Computed values

Ti3SiC2 (P63/mmc)
functional: r2SCAN
remark: not checked against measurements
Ti s contribution to the projected density of states at the Fermi level: 1 %
Ti p-state weight in the summed PDOS at E$_{F}$: 3 %
percentage Ti d character of the projected density of states at the Fermi level: 84 %
Si s contribution to the projected density of states at the Fermi level: 1 %
Si p-state weight in the summed PDOS at E$_{F}$: 6 %
percentage Si d character of the projected density of states at the Fermi level: 1 %

cubic Cu$_{3}$Pt (Pm-3m, cubic)
functional: r2SCAN
remark: not checked against measurements
Pt s contribution to the projected density of states at the Fermi level: 3 %
Pt p-state weight in the summed PDOS at E$_{F}$: 3 %
percentage Pt d character of the projected density of states at the Fermi level: 17 %
Cu s contribution to the projected density of states at the Fermi level: 28 %
Cu p-state weight in the summed PDOS at E$_{F}$: 7 %
percentage Cu d character of the projected density of states at the Fermi level: 42 %

L21 AlNbNi$_{2}$
functional: r2SCAN
remark: not checked against measurements; the lattice has imaginary phonons at 295 K in one or more functionals
percentage Ni d character of the projected density of states at the Fermi level: 51 %

C49 HfSi$_{2}$
functional: r2SCAN
remark: not checked against measurements
Hf s contribution to the projected density of states at the Fermi level: 1 %
Hf p-state weight in the summed PDOS at E$_{F}$: 1 %
percentage Hf d character of the projected density of states at the Fermi level: 54 %
Si s contribution to the projected density of states at the Fermi level: 6 %
Si p-state weight in the summed PDOS at E$_{F}$: 33 %
percentage Si d character of the projected density of states at the Fermi level: 4 %

full-Heusler Ga$_{2}$IrLi
functional: r2SCAN
remark: not checked against measurements
Li s contribution to the projected density of states at the Fermi level: 1 %
Li p-state weight in the summed PDOS at E$_{F}$: 1 %
Ir s contribution to the projected density of states at the Fermi level: 2 %
Ir p-state weight in the summed PDOS at E$_{F}$: 3 %
percentage Ir d character of the projected density of states at the Fermi level: 36 %
Ga s contribution to the projected density of states at the Fermi level: 7 %

LiAg2Al (Fm-3m)
functional: r2SCAN
remark: not checked against measurements
Al p-state weight in the summed PDOS at E$_{F}$: 56 %

tetragonal Ni$_{2}$LuGe$_{2}$ (I4/mmm, tetragonal)
functional: r2SCAN
remark: not checked against measurements
Lu s contribution to the projected density of states at the Fermi level: 1 %
percentage Lu d character of the projected density of states at the Fermi level: 22 %
Ni s contribution to the projected density of states at the Fermi level: 1 %
Ni p-state weight in the summed PDOS at E$_{F}$: 2 %
percentage Ni d character of the projected density of states at the Fermi level: 51 %
Ge s contribution to the projected density of states at the Fermi level: 2 %

cubic InHfCu$_{2}$ (Fm-3m, cubic)
functional: r2SCAN
remark: not checked against measurements
In s contribution to the projected density of states at the Fermi level: 1 %
In p-state weight in the summed PDOS at E$_{F}$: 14 %
percentage In d character of the projected density of states at the Fermi level: 1 %

orthorhombic CoW$_{2}$B$_{2}$ (Immm, orthorhombic)
functional: r2SCAN
remark: not checked against measurements
W s contribution to the projected density of states at the Fermi level: 1 %
W p-state weight in the summed PDOS at E$_{F}$: 1 %
percentage W d character of the projected density of states at the Fermi level: 44 %
percentage Co d character of the projected density of states at the Fermi level: 45 %
B s contribution to the projected density of states at the Fermi level: 1 %
B p-state weight in the summed PDOS at E$_{F}$: 8 %

cubic CdAu$_{3}$ (Pm-3m, cubic)
functional: r2SCAN
remark: not checked against measurements
Au s contribution to the projected density of states at the Fermi level: 36 %
Au p-state weight in the summed PDOS at E$_{F}$: 22 %
percentage Au d character of the projected density of states at the Fermi level: 24 %
Cd s contribution to the projected density of states at the Fermi level: 9 %
Cd p-state weight in the summed PDOS at E$_{F}$: 9 %

ZrP (Fm-3m)
functional: r2SCAN
remark: not checked against measurements
Zr s contribution to the projected density of states at the Fermi level: 1 %
Zr p-state weight in the summed PDOS at E$_{F}$: 1 %
percentage Zr d character of the projected density of states at the Fermi level: 80 %
P s contribution to the projected density of states at the Fermi level: 1 %
P p-state weight in the summed PDOS at E$_{F}$: 13 %
percentage P d character of the projected density of states at the Fermi level: 4 %

tetragonal Cu$_{2}$ScSi$_{2}$ (I4/mmm, tetragonal)
functional: r2SCAN
remark: not checked against measurements
Cu s contribution to the projected density of states at the Fermi level: 1 %
Cu p-state weight in the summed PDOS at E$_{F}$: 6 %
percentage Cu d character of the projected density of states at the Fermi level: 14 %